When the (11-20) surface of CuPt-ordered In2AsSb [R3m] (6.8 Å film) is calculated with MACE-MPA-0 (machine-learned potential), the surface energy is 0.42 J/m².

When the (1 1 0) surface plane of AuLiGa intermetallic [F-43m] (d_slab = 19.1 Å) is calculated with PET-MAD-S 1.6 (machine-learned potential), the surface energy is 0.63 J/m².

When the (0 1 0) surface plane of GaAl₂P₃ (gallium aluminum phosphide) [Imm2] (d_slab = 5.8 Å) is calculated with DFT (PBEsol), the surface energy is 1.08 J/m².

When the (1 0 0) surface plane of BeCdSn₂P₄ (beryllium cadmium tin phosphide) [I-4] (d_slab = 8.5 Å) is calculated with PBE+D3 (remark: doubtful: it includes the strain energy of another functional's geometry), the surface energy is 1.01 J/m².

We ran DFT (r2SCAN) on the (100) surface of HfO2 [P42/nmc] (8.8 Å film) and found that its surface energy is 1.75 J/m².

We ran DFT (PBE) on the (11-20) surface plane of Sc₂V intermetallic [P-6m2] (d_slab = 9.4 Å) (remark: doubtful: it includes the strain energy of another functional's geometry) and found that its surface energy is 1.53 J/m².

When the (0 0 1) surface plane of LuGaO₃ (lutetium gallium oxide) [C2/m] (d_slab = 17.9 Å) is calculated with rev-vdW-DF2 (remark: doubtful: it includes the strain energy of another functional's geometry), the surface energy is 1.87 J/m².

When the CsNiCl3-type cesium cadmium bromide(10-10) surface (d_slab = 6.6 Å) is calculated with DFT (r2SCAN), the surface energy is 0.10 J/m².

We ran r2SCAN+rVV10 on the ordered W₀.₅Mo₀.₅N(11-20) surface [P-6m2] (d_slab = 5.7 Å) (remark: doubtful: it includes the strain energy of another functional's geometry) and found that its surface energy is 2.32 J/m².

Measurements on TiO2 (rutile, P42/mnm) find a mean surface energy of 2.2 J/m² (anhydrous surface). We ran DFT (PBEsol) on the (0 0 1) surface plane of titanium dioxide(B) (d_slab = 6.3 Å) and found that its surface energy is 0.54 J/m².

When the zinc-blende iron mononitride(1 1 0) surface [F-43m] (d_slab = 10.3 Å) is calculated with MACE-MPA-0 (machine-learned potential), the surface energy is 0.80 J/m².

When the (1 1 0) surface plane of MnFeNi₂ intermetallic [Pmmm] (d_slab = 4.2 Å) is calculated with PET-OMat-S (machine-learned potential), the surface energy is 1.84 J/m².

When the (1 1 0) surface plane of Fe₂CuNi intermetallic [P4/mmm] (d_slab = 7.1 Å) is calculated with EAM (force field), the surface energy is 1.60 J/m².

When the (101) surface of Cu2TlS2 [I4/mmm] (10.7 Å film) is calculated with DFT (PBEsol), the surface energy is 0.45 J/m².

When the (0 1 0) surface plane of PtPdSi₂ (platinum palladium silicide) [Pmc2₁] (d_slab = 11.9 Å) is calculated with MACE-MPA-0 (machine-learned potential), the surface energy is 1.75 J/m².

We ran DFT (r2SCAN) on the (0001) surface plane of Bi₂O₃ (bismuth(III) oxide) [R-3c] (d_slab = 4.6 Å) (remark: doubtful: it includes the strain energy of another functional's geometry) and found that its surface energy is 0.57 J/m².